Calculated properties

1. tetragonal Li$_{2}$BaZrF$_{8}$ (I-4): DFT (r2SCAN) first-neighbor distance r(Li–F) 1.91 Å, first-neighbor distance r(Zr–F) 2.08 Å, first-neighbor distance r(Ba–F) 2.57 Å